- W(NtBu)2(NMe2)2 adsorbed on bare Ti(0001), intact molecule, surface coverage 0.64 nm^-2: r2SCAN+rVV10 (remark: partly dissociated, with a bond stretched by over 18%; the slab's magnetism is unchecked; the slab's magnetism is probably much exaggerated; at best metastable, as a reacted form is lower in r2SCAN+rVV10) largest C-N bond length change upon adsorption 0.080 Å